Simulation summary

* Sc2Zr4Ga3N3 (C2/c): r2SCAN meta-GGA Bader partial charge averaged over Sc sites 1.58 e, Bader partial charge averaged over Zr sites 1.58 e, Bader partial charge averaged over Ga sites -1.18 e, Bader partial charge averaged over N sites -1.98 e
* Sr$_3$CaSe$_4$ (Cmmm, orthorhombic): r2SCAN+rVV10 m*$_h$,∥c 0.79 m_e, hole effective mass along [010] 0.81 m_e, m*$_h$,a 0.81 m_e
* NpOCl$_4$ (I4/m, tetragonal): HSE06 hybrid DFT calculated E$_{gap}$ 2.59 eV
* C$_{28}$H$_{32}$N$_6$ (P$\bar{1}$, triclinic): r2SCAN+rVV10 enthalpy of formation -0.02 eV/atom
* BaGaN (Pmma, orthorhombic): r2SCAN+rVV10 V$_{zz}$ at the Ba nucleus 1.10 ×10²¹ V/m², EFG asymmetry parameter η at the Ba site 0.75, magnitude of the Ba quadrupole coupling constant 6.27 MHz, highest nuclear quadrupole resonance frequency of barium 3.42 MHz, V$_{zz}$ at the Ga nucleus 14.9 ×10²¹ V/m², EFG asymmetry parameter η at the Ga site 0.18
* ScInAl (P-6m2): r2SCAN meta-GGA Fermi-level density of states 0.39 per eV per atom
* Ta$_3$Mo (Cmmm, orthorhombic): r2SCAN meta-GGA interband ε$_2$ at 0.5 eV 80, interband ε$_2$ at 0.75 eV 43, interband ε$_2$ at 1 eV 23, interband ε$_2$ at 1.25 eV 15, interband ε$_2$ at 1.5 eV 14, interband ε$_2$ at 2 eV 15
* TmRhGe (Pnma): r2SCAN meta-GGA real part of the relative permittivity at 633 nm 5.0, Im(ε) at 633 nm 13
* Ba$_2$La$_2$Bi$_2$P (I4/mmm, tetragonal): r2SCAN+rVV10 magnitude of the La quadrupole coupling constant 145 MHz, highest nuclear quadrupole resonance frequency of lanthanum 30.8 MHz, V$_{zz}$ at the Bi nucleus -19.9 ×10²¹ V/m², EFG asymmetry parameter η at the Bi site 0.00, magnitude of the Bi quadrupole coupling constant 203 MHz, highest nuclear quadrupole resonance frequency of bismuth 33.9 MHz
* Ru4CuGa5 (P4/mmm): r2SCAN meta-GGA Ga 4p PDOS per atom integrated over occupied states 2.1, centre of gravity of the occupied Ga 4p states with respect to the Fermi energy -4.16 eV
* SrNi2Pt3 (P6/mmm): r2SCAN meta-GGA nearest-neighbour Ni–Pt distance 2.54 angstrom, nearest-neighbour Sr–Ni distance 3.11 angstrom
* tyrrellite (CuCo$_2$Se$_4$): r2SCAN meta-GGA Fermi-level density of states 0.48 per eV per atom
* Cr$_2$Ir (Fd$\bar{3}$m, cubic): r2SCAN meta-GGA Bader partial charge averaged over Cr sites 0.51 e, Bader partial charge averaged over Ir sites -1.02 e
* TaCrB (Pnma, orthorhombic): r2SCAN meta-GGA interband ε$_2$ at 0.5 eV 72, interband ε$_2$ at 0.75 eV 50, interband ε$_2$ at 1 eV 38, interband ε$_2$ at 1.25 eV 30, interband ε$_2$ at 1.5 eV 28, interband ε$_2$ at 2 eV 23
* PbBiS2F (P4/nmm): r2SCAN + spin-orbit coupling valence-band spin splitting Δ$_v$ 0.00 meV, spin-splitting parameter α of the valence band 0.00 eV Å, spin splitting of the conduction band 0.00 meV, conduction-band spin-splitting coefficient α 0.00 eV Å
* YSnS (P4/nmm, tetragonal): r2SCAN meta-GGA V$_{zz}$ at the Y nucleus -1.81 ×10²¹ V/m², EFG asymmetry parameter η at the Y site 0.00, V$_{zz}$ at the Sn nucleus -15.8 ×10²¹ V/m², EFG asymmetry parameter η at the Sn site 0.00, V$_{zz}$ at the S nucleus -3.92 ×10²¹ V/m², EFG asymmetry parameter η at the S site 0.00
* Y$_3$Ni$_4$Ge$_2$Si$_2$ (Immm, orthorhombic): r2SCAN meta-GGA Fermi-level density of states 0.45 per eV per atom
* Tl$_2$Co$_3$F$_8$ (C2/m, monoclinic): r2SCAN+U+rVV10 enthalpy of formation -2.17 eV/atom
* Fe$_5$Pt (P4/mmm, tetragonal): r2SCAN meta-GGA reflectivity (450 nm) 52 %, reflectivity (550 nm) 57 %, reflectivity (633 nm) 61 %, reflectivity (650 nm) 60 %
* K$_2$HfSnS$_4$ (P2/m, monoclinic): r2SCAN+rVV10 energy separation between the two highest valence bands 1.80 eV
* Tl$_5$SbSe$_4$ (C2/m, monoclinic): r2SCAN+rVV10 electron DOS mass m$_{de}$ 0.69 m_e, N$_C$ (300 K) 1.4e+19 cm^-3, ΔE to next CB 0.92 eV, hole effective mass m$_p$* 0.28 m_e, effective hole mass for density of states calculations 0.86 m_e, effective valence band density of states (300 K) 2e+19 cm^-3
* LiCaP$_3$O$_9$ (P$\bar{1}$, triclinic): r2SCAN shifted to the HSE06 gap refractive index in the long-wavelength limit 1.60, electronic contribution to the dielectric constant 2.56, refractive index at 589 nm 1.61, birefringence Δn at long wavelengths 0.029, birefringence Δn at 589 nm 0.030, Abbe number 83
* K$_3$GaS$_3$ (P2$_1$/c, monoclinic): HSE06 hybrid DFT calculated smallest direct gap 4.12 eV, calculated SOC-corrected band gap 4.01 eV
* C$_{12}$H$_{12}$F$_6$N$_2$O$_4$Si (P2$_1$/c, monoclinic): r2SCAN+rVV10 C 2p PDOS per atom integrated over occupied states 2.7, C 2p-band center vs. VBM (occupied states) -4.47 eV, O 2p PDOS per atom integrated over occupied states 4.7, O 2p-band center vs. VBM (occupied states) -2.99 eV, F 2p PDOS per atom integrated over occupied states 5.7, F 2p-band center vs. VBM (occupied states) -2.57 eV